DFT results

Calculations on HF/a-HfO2 (coverage 0.8 nm⁻², clean starting surface) (in-plane supercell area: 1.20 nm2) with r²SCAN+rVV10 (remark: from a provisional projection; one patch of a glass that a learned potential made) yield a mean ICOHP of the intact Hf–O back bonds before modification, for surface Hf bonded to 1 F of the added atoms of -5.54 eV and a mean ICOHP per intact Hf–O back bond in the modified surface, surface Hf carrying 1 added F of -4.49 eV. With r²SCAN+rVV10, we obtain for initially bare amorphous InGaZnO4, after adsorbing 7.7 HCl per nm² (1.16 nm² cell) (remark: a rebuilt layer, which a real surface needn't reach; from a provisional projection; one patch of a glass that a learned potential made) a mean ICOHP of the intact Zn–O back bonds before modification, for surface Zn bonded to 1 Cl of the added atoms of -2.04 eV and a mean ICOHP per intact Zn–O back bond in the modified surface, surface Zn carrying 1 added Cl of -1.84 eV. Calculations on initially bare monoclinic ZrO2(-111), after replacing 0.8 O per nm² by S (1.33 nm² cell) with r²SCAN+rVV10 (remark: from a provisional projection) yield a mean ICOHP of the intact Zr–O back bonds before modification, for surface Zr bonded to 1 S of the added atoms of -4.44 eV and a mean ICOHP per intact Zr–O back bond in the modified surface, surface Zr carrying 1 added S of -4.51 eV. With r²SCAN+rVV10, we obtain for the reconstructed hydroxylated (0001) surface of hexagonal La2O3 with 10.0 of its OH groups per nm² replaced by chlorine (in-plane supercell area: 1.20 nm2) (remark: a rebuilt layer, which a real surface needn't reach; from a provisional projection) a mean ICOHP of the intact La–O back bonds before modification, for surface La bonded to 3 Cl of the added atoms of -3.06 eV and a mean ICOHP per intact La–O back bond in the modified surface, surface La carrying 3 added Cl of -4.70 eV. With r²SCAN+rVV10, we obtain for initially bare amorphous Al2O3, after adsorbing 14.4 HCl per nm² (1.11 nm² cell) (remark: a rebuilt layer, which a real surface needn't reach; from a provisional projection; one patch of a glass that a learned potential made) a mean ICOHP of the intact Al–O back bonds before modification, for surface Al bonded to 1 Cl of the added atoms of -6.20 eV and a mean ICOHP per intact Al–O back bond in the modified surface, surface Al carrying 1 added Cl of -5.40 eV. Calculations on α-cristobalite SiO2(101) with 4.9 single silanols per nm², after replacing 4.9 OH per nm² by F (in-plane supercell area: 1.63 nm2) with r²SCAN+rVV10 (remark: from a provisional projection) yield a mean ICOHP of the intact Si–O back bonds before modification, for surface Si bonded to 1 F of the added atoms of -8.98 eV and a mean ICOHP per intact Si–O back bond in the modified surface, surface Si carrying 1 added F of -9.10 eV. Calculations on hydroxylated wurtzite ZnO(0001), with 5.6 bridging OH per nm², after adsorbing 7.4 HCl per nm² (1.08 nm² cell) with r²SCAN+rVV10 (remark: a rebuilt layer, which a real surface needn't reach; from a provisional projection; the polar slab has an unscreened field) yield an average ICOHP per intact Zn–O backbond prior to modification, for raised surface Zn coordinated to 1 added Cl of -1.41 eV and an ICOHP on the modified surface averaged over the intact backbonds to O neighbors of a raised surface Zn bearing 1 added Cl of -1.95 eV. Calculations on anatase TiO2(101) with 1.7 HF per nm² adsorbed on the clean surface (in-plane supercell area: 1.16 nm2) with r²SCAN+rVV10 (remark: from a provisional projection) yield a mean ICOHP of the intact Ti–O back bonds before modification, for surface Ti bonded to 1 F of the added atoms of -4.78 eV and a mean ICOHP per intact Ti–O back bond in the modified surface, surface Ti carrying 1 added F of -3.87 eV. With r²SCAN+rVV10, we obtain for initially bare bixbyite In2O3(111), after adsorbing 3.4 HCl per nm² (1.78 nm² cell) (remark: from a provisional projection) a mean ICOHP of the intact In–O back bonds before modification, for surface In bonded to 1 Cl of the added atoms of -3.83 eV and a mean ICOHP per intact In–O back bond in the modified surface, surface In carrying 1 added Cl of -3.42 eV. Calculations on HF-adsorbed MgO(100) (surface density 11.4 HF nm⁻², no preadsorbed species) (in-plane supercell area: 1.41 nm2) with r²SCAN+rVV10 (remark: a rebuilt layer, which a real surface needn't reach; from a provisional projection) yield an average ICOHP per intact Mg–O backbond prior to modification, for raised surface Mg coordinated to 2 added F of -1.41 eV and an ICOHP on the modified surface averaged over the intact backbonds to O neighbors of a raised surface Mg bearing 2 added F of -1.29 eV. Calculations on Ru(0001), with a quarter layer of O in hcp hollows (2×2), after adsorbing 23.8 F per nm² (1.01 nm² cell) with r²SCAN+rVV10 (remark: a rebuilt layer, which a real surface needn't reach; from a provisional projection) yield an average ICOHP per intact Ru–O backbond prior to modification, for raised surface Ru coordinated to 5 added F of -3.53 eV and an ICOHP on the modified surface averaged over the intact backbonds to O neighbors of a raised surface Ru bearing 5 added F of -6.11 eV. Calculations on hydroxylated rutile SnO2(110), with 4.7 terminal OH and 4.7 bridging OH per nm², after adsorbing 0.8 HCl per nm² (1.29 nm² cell) with r²SCAN+rVV10 (remark: from a provisional projection; sensitive to the slab's thickness) yield a mean ICOHP of the intact Sn–O back bonds before modification, for surface Sn bonded to 1 Cl of the added atoms of -4.54 eV and a mean ICOHP per intact Sn–O back bond in the modified surface, surface Sn carrying 1 added Cl of -4.63 eV.